compound; space group; system; method; remark; VBM depth below vacuum [eV]
Pb₇S₅Se₂; P-1, triclinic; (1 1 0)-oriented surface, 8.2 Å film; r²SCAN; -; 4.9
RbMnO4; Pnma; (001) surface, 7.6 Å film; r²SCAN; -; 7.7
CdHg₂S₃; Cc, monoclinic; (0 1 0)-oriented surface, 6.2 Å film; HISS+SOC; -; 6.4
Nb₂Mo₃S₇Se₃; Cm, monoclinic; 2D sheet, 1 layer; optB88-vdW; doubtful; 6.2
MgSnN2; Pna21; (100) surface, 14.8 Å film; MS1; -; 4.7
RbBa₂TaO₅; Immm, orthorhombic; (1 0 0)-oriented surface, 6.1 Å film; HSE06; -; 4.2
Na₄InBr₅; I4/m, tetragonal; (1 0 0)-oriented surface, 14.4 Å film; HISS+SOC; -; 4.8
WMoS3Se; C2/m; sheet, 3 layers; HSE06+D3(BJ); doubtful; 5.3